When Ba₂AsI [R3̄m] is calculated with r2SCAN, the mean atomic volume is 42 A^3/atom. We ran HSE06 on ordered In₀.₈Al₀.₂N [R3m] (-3% uniaxial strain along [1-100]) and found that its mean atomic volume is 14 A^3/atom. We ran PET-MAD-S 1.6 (machine-learned potential) on Cs2K2Cd4As3P [Cm] and found that its mean atomic volume is 32 A^3/atom. When ordered ZnS₀.₂₅Se₀.₂₅Te₀.₅ [P3m1] is calculated with PET-MAD-S 1.6 (machine-learned potential), the mean atomic volume is 25 A^3/atom.